Simulation summary

At the optPBE-vdW level, NaNdO<sub>2</sub> (R-3m, rhombohedral) shows a magnetic moment of 0.75 Bohr magnetons per atom.

At the PBEsol level, CaTiCl5 (C2/c) shows a magnetic moment of 0.14 Bohr magnetons per atom.

According to PBEsol, RuPt<sub>2</sub>Al<sub>4</sub> (C2/m, monoclinic) has a magnetic moment of 0.04 Bohr magnetons per atom.

According to BLYP, ScTiMn<sub>4</sub> (F-43m, cubic) (parallel spins) has a magnetic moment of 0.37 Bohr magnetons per atom.

At the r2SCAN level, ZrFe2Sn (Fm-3m) (on the lattice of ZrRu2Sn) shows a magnetic moment of 1.07 Bohr magnetons per atom.

At the r2SCAN level, Pd<sub>5</sub>Ni<sub>4</sub> (Immm, orthorhombic) (uniaxially strained by +2% along [100], zero transverse strain) shows a magnetic moment of 0.59 Bohr magnetons per atom.

According to HSE06+D3(BJ), TiVPtS<sub>6</sub> (Cm, monoclinic) (-3% biaxial strain parallel to (010)) has a magnetic moment of 0.11 Bohr magnetons per atom.

According to HSE06, IrCr<sub>2</sub>SbO<sub>8</sub> (Cmmm, orthorhombic) (uniaxially strained by -1.5% along [001]) (remark: doubtful) has a magnetic moment of 0.33 Bohr magnetons per atom.

According to PBEsol+SOC, NiW (Pm-3m, cubic) (at the lattice parameters of NiMn) has a magnetic moment of 0.00 Bohr magnetons per atom.

At the LDA level, BaCo<sub>2</sub>Si (P6<sub>3</sub>/mmc, hexagonal) shows a magnetic moment of 0.28 Bohr magnetons per atom.

At the LDA level, FeTi<sub>2</sub>Si<sub>2</sub> (P4/mbm, tetragonal) (+1.5% biaxial strain parallel to (100)) shows a magnetic moment of 0.01 Bohr magnetons per atom.

According to PBEsol+SOC, CrFe<sub>5</sub>Tl<sub>2</sub> (I4/mmm, tetragonal) has a magnetic moment of 1.36 Bohr magnetons per atom.

At the PBEsol level, RhCo<sub>2</sub>Ni<sub>8</sub> (C2/m, monoclinic) (-2.4% equibiaxial strain in (010), other strain components zero) shows a magnetic moment of 0.82 Bohr magnetons per atom.

According to r2SCAN, BaCoO<sub>2</sub> (Cmme, orthorhombic) (+1.5% equibiaxial strain in (010), other strain components zero) has a magnetic moment of 0.00 Bohr magnetons per atom.

At the r2SCAN level, Fe5PtPdNi (Amm2) (+1% biaxial strain in the (001) plane) shows a magnetic moment of 2.00 Bohr magnetons per atom.

According to PBEsol, FeAs (P6<sub>3</sub>/mmc, hexagonal) (remark: not the ground state) has a magnetic moment of 0.42 Bohr magnetons per atom.

According to PBEsol, TaCo (Pm-3m, cubic) (remark: not the ground state) has a magnetic moment of 0.79 Bohr magnetons per atom.

At the TASK level, cubic K<sub>2</sub>ReCl<sub>6</sub> (remark: not the ground state) shows a magnetic moment of 0.33 Bohr magnetons per atom.

At the HSE06 level, Na<sub>2</sub>Co<sub>2</sub>TeO<sub>6</sub> (C2/m, monoclinic) shows a magnetic moment of 0.55 Bohr magnetons per atom.

According to mBEEF, CrZn<sub>12</sub> (Im-3, cubic) (remark: not the ground state) has a magnetic moment of 0.28 Bohr magnetons per atom.

According to PBEsol+SOC, MnFe (P4/nmm, tetragonal) has a magnetic moment of 1.48 Bohr magnetons per atom.

According to PBEsol, MnIrCoSn (F-43m) (+2% uniaxial strain along [110]) has a magnetic moment of 1.25 Bohr magnetons per atom.

According to PBEsol, ZrCo4Cu (F-43m) (spins parallel) has a magnetic moment of 0.69 Bohr magnetons per atom.

At the r2SCAN level, Ba<sub>2</sub>Mg<sub>4</sub>CoPt (Amm2, orthorhombic) (Amm2 site ordering, fraction of unlike pairs = 67%) shows a magnetic moment of 0.18 Bohr magnetons per atom.